{"compound": "diamond cubic elemental silicon", "space_group": "Fd-3m", "system": "Ag interstitial defect (Ag_i), q = +1", "method": "HSE06 (partly with r²SCAN force constants) + T-matrix", "remark": "not checked against measurements", "minimum resonant phonon-scattering frequency, sharp or broad, from the phase shifts δ(ω) [THz]": 2.1}